Within hybrid DFT (HSE06), BaCrF6 [R-3m] is found to have a formation energy of -3.24 eV/atom.
Within DFT (r2SCAN), the (100) face of TlZnB5O10 [Ibam] is found to have a surface energy of 0.28 J/m2.